Calculated properties

1. Nb₇S₁₂ (space group Pm): DFT-PBE net spin moment 0.00 Bohr magnetons per atom
2. Fe₄Al₃CrO₁₂ (space group R3): r2SCAN+U net spin moment 0.15 Bohr magnetons per atom
3. alpha-ditungsten carbide (space group P3̄m1): r2SCAN+rVV10 net spin moment 0.00 Bohr magnetons per atom
4. Sm2RhAu (space group Fm-3m): DFT-PBE (remark: 4f moments left out) net spin moment 0.00 Bohr magnetons per atom
5. V₃O₇ (trivanadium heptoxide) (space group C2): DFT-r2SCAN (remark: the magnetic order is undecided) net spin moment 0.10 Bohr magnetons per atom
6. SrMgSiO4 (space group Pnma): DFT-r2SCAN net spin moment 0.00 Bohr magnetons per atom
7. TcMnAl₂ (space group Fm3̄m): DFT-r2SCAN net spin moment 0.00 Bohr magnetons per atom
8. CaCu5-type ThFe₅: DFT-r2SCAN net spin moment 1.93 Bohr magnetons per atom
9. AgHgO₂ (space group P2₁/c): DFT-r2SCAN net spin moment 0.00 Bohr magnetons per atom
10. IOCl₅ (space group Cm): r2SCAN+D4 net spin moment 0.00 Bohr magnetons per atom
11. Mg₂TaN₃ (space group Cmc2₁): DFT-r2SCAN net spin moment 0.00 Bohr magnetons per atom
12. Tl₂OsSbO₆ (space group Imm2): DFT-r2SCAN net spin moment 0.00 Bohr magnetons per atom
13. Nb2Co2GaSb (space group I-42d): DFT-r2SCAN net spin moment 0.00 Bohr magnetons per atom
14. Tc₂Al₅ (space group C2/m): DFT-r2SCAN net spin moment 0.00 Bohr magnetons per atom
15. LiScNiSi (space group F4̄3m): DFT-PBE net spin moment 0.00 Bohr magnetons per atom
16. MgNi₁₁ (space group Cmmm): DFT-r2SCAN net spin moment 0.61 Bohr magnetons per atom
17. K₂Ag₂SnSe₄ (space group P2/c): r2SCAN+rVV10 net spin moment 0.00 Bohr magnetons per atom
18. CaMgPd (space group P6̄2m): DFT-PBE net spin moment 0.00 Bohr magnetons per atom
19. Mg₄NiO₄(OH)₂ (space group P3̄m1): r2SCAN+U+rVV10 (remark: the magnetic order is undecided) net spin moment 0.15 Bohr magnetons per atom
20. Mn₂CrO₄ spinel (space group Fd3̄m): r2SCAN+U net spin moment 0.29 Bohr magnetons per atom [measured: Mn2CrO4 (spinel): saturation moment per atom 0.154 μB]
21. K₂Pt₂In (space group C2/m): DFT-r2SCAN net spin moment 0.00 Bohr magnetons per atom
22. Cs₂Mn₂CrSe₄ (space group Ibam): DFT-HSE06 net spin moment 0.00 Bohr magnetons per atom
23. RbLaHf₂O₆ (space group Amm2): HSEsol net spin moment 0.00 Bohr magnetons per atom
24. Co₂(AsO₄)Cl (space group I4₁/amd): r2SCAN+U net spin moment 0.00 Bohr magnetons per atom
25. HfCo₃B₂ (space group P6/mmm): DFT-PBE net spin moment 0.00 Bohr magnetons per atom
26. Ti₃Mn₂Si₃ (space group Cmcm): DFT-r2SCAN net spin moment 0.00 Bohr magnetons per atom
27. TlSiBO₄ (space group R3̄): DFT-PBE net spin moment 0.00 Bohr magnetons per atom
28. halite (sodium chloride): DFT (LDA) net spin moment 0.00 Bohr magnetons per atom
29. ScMnC2 (space group P4/nmm): DFT-r2SCAN net spin moment 0.00 Bohr magnetons per atom
30. BaCuBSe₃ (space group Pmn2₁): DFT-r2SCAN net spin moment 0.00 Bohr magnetons per atom
31. LiMoF₄ (space group I4₁md): r2SCAN+U net spin moment 0.00 Bohr magnetons per atom
32. BeSiSe₃ (space group I4̄2d): r2SCAN+rVV10 net spin moment 0.00 Bohr magnetons per atom